First-principles data

Compound; System; Method; Greatest force pulling the Cl back [eV/Å]; Rise of the Cl at the greatest force [Å]; Angle of its flight from the normal (as the Cl comes clear) [degrees]; Kinetic energy of its lateral motion (as the Cl comes clear) [eV]; Kinetic energy of the slab (as the Cl comes clear) [eV]; Largest displacement in the slab (as the Cl comes clear) [Å]
initially clean m-HfO2(-111) carrying 0.8 added HCl per nm²; recoil ejection of Cl from the surface, single trajectory, topmost Cl bonded to 3 Hf atoms of the slab and given 6.194 eV of kinetic energy along the outward normal, 1.31 nm² supercell, T = 0 K; r²SCAN molecular dynamics; 1.77; 0.75; 2; 0.00; 0.20; 0.41